r2SCAN+D3(BJ)-ATM run on Ga2Al3N3P2 (space group R3m, no. 160), Mg at the Al position (Mg_Al) (next to 1 N), 1 out of 12 finished: density of states within about 0.4 eV of the Fermi level = 0.085 states/eV per atom
v2-sregTM run on Pt2Pd5Al intermetallic (space group Pbam, no. 55) finished: density of states within about 0.4 eV of the Fermi level = 1.027 states/eV per atom
HSE06 hybrid DFT run on Mg14YSc intermetallic (space group P4/mmm, no. 123), In at the Mg position (In_Mg) (next to 8 Mg), with 3.57% indium finished: density of states within about 0.4 eV of the Fermi level = 0.442 states/eV per atom
HSE06 hybrid DFT run on Zr2Nb3Fe (space group R-3m), Sn substituting for Nb, 1 in 12 finished: density of states within about 0.4 eV of the Fermi level = 0.585 states/eV per atom
vdW-DF3-opt2 run on TaNbC2 (tantalum niobium carbide) (space group R3m, no. 160), S at the C position (S_C) (site 5 of 8), with 4.17% sulfur finished: density of states within about 0.4 eV of the Fermi level = 0.348 states/eV per atom
HSE06 hybrid DFT run on Al4Ti3C6 (aluminum titanium carbide) (space group R-3m, no. 166) finished: density of states within about 0.4 eV of the Fermi level = 0.117 states/eV per atom
MS0 run on V2Ru3 intermetallic (space group I4/mmm, no. 139), neutral vanadium vacancy defect (Va_V), supercell size: 25 atoms finished: density of states within about 0.4 eV of the Fermi level = 0.648 states/eV per atom
r2SCAN meta-GGA run on Ca2MgZn3 intermetallic (space group P63/mmc, no. 194), neutral Mg vacancy defect (v_Mg), supercell size: 36 atoms finished: density of states within about 0.4 eV of the Fermi level = 0.529 states/eV per atom
HSEsol run on AgCu9 intermetallic (space group P4/m, no. 83), neutral Cu vacancy defect (v_Cu) (next to 12 Cu), supercell size: 30 atoms finished: density of states within about 0.4 eV of the Fermi level = 0.229 states/eV per atom
r2SCAN+rVV10 run on La2PtNi4Sb3 (lanthanum platinum nickel antimonide) (space group C222, no. 21), As at the Sb position (As_Sb) (5-fold site), 1 out of 9 finished: density of states within about 0.4 eV of the Fermi level = 0.667 states/eV per atom
optB88-vdW run on MnHfAs2 (manganese hafnium arsenide) (space group P-3m1, no. 164), P at the As position (P_As) (next to 6 Hf), with 25% phosphorus finished: density of states within about 0.4 eV of the Fermi level = 0.508 states/eV per atom, spin polarisation near the Fermi level = -9.58 %, net spin moment of the cell = 6.302 μB, largest spin moment on one atom = 3.013 μB
vdW-DF-cx run on Fe4Pt5Pd intermetallic (space group P4/mmm, no. 123), Ni at the Fe position (Ni_Fe) (site 2 of 2), with 25% nickel finished: density of states within about 0.4 eV of the Fermi level = 1.071 states/eV per atom, spin polarisation near the Fermi level = -24.53 %, net spin moment of the cell = 11.34 μB, largest spin moment on one atom = 3.006 μB
DFT (PBEsol) run on Fe12B5Si (space group Immm, no. 71), neutral Fe vacancy defect (v_Fe) (14-fold site), supercell size: 36 atoms finished: density of states within about 0.4 eV of the Fermi level = 1.060 states/eV per atom, spin polarisation near the Fermi level = -2.97 %, net spin moment of the cell = 9.296 μB, largest spin moment on one atom = 1.448 μB
DFT (PBEsol) run on WSTe (space group F-43m, no. 216), As at the S position (As_S), 1 out of 16 finished: density of states within about 0.4 eV of the Fermi level = 0.611 states/eV per atom
HSE06 hybrid DFT run on Hf3ZrN (hafnium zirconium nitride) (space group Pm-3m, no. 221), O at the N position (O_N), 1 out of 8 finished: density of states within about 0.4 eV of the Fermi level = 0.685 states/eV per atom
HSE06 hybrid DFT run on Pd7Au intermetallic (space group Fm-3m, no. 225) finished: density of states within about 0.4 eV of the Fermi level = 1.158 states/eV per atom
DFT (PBEsol) run on NbMoO4 (space group I-4m2), neutral Mo-on-Nb antisite, 30-atom cell finished: density of states within about 0.4 eV of the Fermi level = 0.299 states/eV per atom
DFT (PBEsol) run on Co4PtNi8 intermetallic (space group C2/m, no. 12) finished: density of states within about 0.4 eV of the Fermi level = 1.270 states/eV per atom, spin polarisation near the Fermi level = -63.40 %, largest spin moment on one atom = 1.752 μB
DFT (PBEsol) run on CoRu5Ni2Cu6 (space group Amm2) finished: density of states within about 0.4 eV of the Fermi level = 1.003 states/eV per atom, energy of mixing from Co3NiCu3 and Ru3NiCu3 in the I4mm structure = 9.138 meV/atom
HSE06 hybrid DFT run on Rh2NiGa3 (space group P4/mmm), Al substituting for Ga (14-fold site), 1 in 12 finished: density of states within about 0.4 eV of the Fermi level = 0.289 states/eV per atom
DFT (PBEsol) run on TiMoB4 (titanium molybdenum boride) (space group P6/mmm, no. 191), neutral Mo vacancy defect (v_Mo), supercell size: 24 atoms finished: density of states within about 0.4 eV of the Fermi level = 0.277 states/eV per atom
r2SCAN+SOC run on PdPtNi2Ge2 (palladium platinum nickel germanide) (space group P4mm, no. 99), Cu at the Pd position (Cu_Pd), 1 out of 4 finished: density of states within about 0.4 eV of the Fermi level = 0.281 states/eV per atom
r2SCAN+D3(BJ)-ATM run on Rh2Sb (rhodium antimonide) (space group Pnma, no. 62), (100) facet, slab thickness = 5.7 Å finished: density of states within about 0.4 eV of the Fermi level = 0.935 states/eV per atom
r2SCAN meta-GGA run on Mg3Pd2AuGa3 intermetallic (space group P-62m, no. 189) (remark: doubtful) finished: density of states within about 0.4 eV of the Fermi level = 0.291 states/eV per atom
DFT-LDA run on 1T-ZrTe2 (space group P-3m1), Rh substituting for Zr, 1 in 9 finished: density of states within about 0.4 eV of the Fermi level = 0.336 states/eV per atom
optB88-vdW run on La2SbSe (space group P4/mmm, no. 123), neutral La vacancy defect (v_La) (next to 4 Sb and 2 Se), supercell size: 32 atoms (remark: doubtful) finished: density of states within about 0.4 eV of the Fermi level = 0.405 states/eV per atom
r2SCAN meta-GGA run on Zr4CuGa intermetallic (space group I422, no. 97), neutral Cu antisite on the Zr site (Cu_Zr), supercell size: 24 atoms finished: density of states within about 0.4 eV of the Fermi level = 0.913 states/eV per atom
HSE06 hybrid DFT run on AuCu5Sn4 (space group P1), neutral Sn vacancy (site 2 of 4), 30-atom cell finished: density of states within about 0.4 eV of the Fermi level = 0.286 states/eV per atom
HSE06 hybrid DFT run on CuAl3 intermetallic (space group P-3m1, no. 164), In at the Al position (In_Al) (site 5 of 7), with 2.08% indium finished: density of states within about 0.4 eV of the Fermi level = 0.312 states/eV per atom
TASK run on WPd7 intermetallic (space group I4/mmm, no. 139), Cu at the Pd position (Cu_Pd) (next to 8 Pd and 4 W), with 14.3% copper finished: density of states within about 0.4 eV of the Fermi level = 0.831 states/eV per atom
DFT (PBEsol) run on Cu3In intermetallic (space group I4/mmm, no. 139) finished: density of states within about 0.4 eV of the Fermi level = 0.279 states/eV per atom
BLYP run on Zr8N7 (zirconium nitride) (space group C2/m, no. 12), neutral interstitial N (N_i), supercell size: 30 atoms finished: density of states within about 0.4 eV of the Fermi level = 0.346 states/eV per atom